| formula | symmetry | method | remark | formation energy per atom [eV/atom] | experiment |
|---|---|---|---|---|---|
| LiMg2GaS4 | I-42m | SG4 | doubtful: it includes the strain energy of another functional's geometry | -1.1 | - |
| tetragonal Mg<sub>2</sub>CdZnTe<sub>4</sub> | No. 115 | SCAN | doubtful: it includes the strain energy of another functional's geometry | -0.7 | - |
| Ta3WO6 | R3 | GGA-PBEsol | - | -2.0 | - |
| Ti2ReB2 | P4/mbm | rev-vdW-DF2 | - | -0.9 | - |
| cubic Hf<sub>3</sub>Sn | No. 223 | PET-OMat-S (machine-learned potential) | - | -0.2 | - |
| monoclinic ordered Pt<sub>3</sub>Si<sub>1.5</sub>Ge<sub>0.5</sub> | No. 12 | r²SCAN | - | -0.6 | - |
| TiGe | P63/mmc | SevenNet-0 (machine-learned potential) | - | -0.6 | - |
| Al3AsSb2 | Pmm2 | AM05 | doubtful: it includes the strain energy of another functional's geometry | -0.2 | - |
| tetragonal Cd<sub>2</sub>AsI | No. 122 | PBEsol+D3 | - | -0.3 | - |
| monoclinic Y<sub>2</sub>AgF<sub>8</sub> | No. 12 | PET-MAD-S 1.6 (machine-learned potential) | - | -3.5 | - |
| rhombohedral Li<sub>2</sub>TlBiBr<sub>6</sub> | No. 148 | GGA-PBEsol | - | -1.2 | - |
| orthorhombic ZnIn<sub>2</sub>O<sub>4</sub> | No. 63 | r²SCAN | - | -1.6 | - |
| rhombohedral MgCdZnS<sub>3</sub> | No. 160 | AM05 | - | -0.9 | - |
| defect chalcopyrite ZnGa2Te4 | I-4 | r²SCAN | - | -0.5 | - |
| hexagonal ordered PbSe<sub>0.5</sub>Te<sub>0.5</sub> | No. 187 | r²SCAN+SOC | - | -0.4 | - |
| tetragonal VRu | No. 123 | RPA@r²SCAN | - | -0.3 | - |
| trigonal MgH<sub>2</sub>CdO<sub>2</sub>Cl<sub>2</sub> | No. 156 | DFT-LDA | doubtful: it includes the strain energy of another functional's geometry | -1.7 | - |
| hexagonal Ti<sub>2</sub>Si | No. 189 | PET-OMat-S (machine-learned potential) | - | -0.7 | - |
| CdHe2TiF6 | Fm-3m | HSE | - | -2.5 | - |
| hexagonal TaMoSi | No. 189 | PET-OMAD-S (machine-learned potential) | - | -0.6 | - |
| orthorhombic V<sub>6</sub>Pd<sub>2</sub>CuAu | No. 38 | SevenNet-0 (machine-learned potential) | - | -0.2 | - |
| triclinic Zn<sub>2</sub>Cd<sub>2</sub>SeS<sub>3</sub> | No. 1 | r²SCAN+rVV10 | - | -0.8 | - |
| cubic ScPt<sub>7</sub> | No. 225 | SCAN | - | -0.6 | - |
| tetragonal Zn<sub>2</sub>BC<sub>2</sub> | No. 139 | MS-B86bl | - | 0.7 | - |
| orthorhombic ScHf<sub>2</sub>N<sub>3</sub> | No. 71 | GGA-PBEsol | doubtful: two programs disagree under PBEsol | -2.0 | - |
| VMoGe4 | C2/m | GAM | - | -0.4 | - |
| hexagonal TaPt<sub>6</sub>Si<sub>4</sub> | No. 187 | GGA-PBEsol | - | -0.6 | - |
| rhombohedral BePb<sub>2</sub>Zn<sub>2</sub>Te<sub>5</sub> | No. 160 | r²SCAN | - | -0.4 | - |
| trigonal SrLaAg<sub>2</sub>P<sub>2</sub> | No. 164 | rSCAN | - | -0.9 | - |
| Y2InGaN4 | Amm2 | DFT-LDA | - | -1.0 | - |
| γ-GeSe | - | optPBE-vdW | - | -0.3 | GeSe (Pnma): formation enthalpy -50.3 kJ/mol (298.15 K, fluorine combustion calorimetry) |
| trigonal LuNi<sub>2</sub>P<sub>2</sub> | No. 164 | r²SCAN+rVV10 | - | -1.0 | - |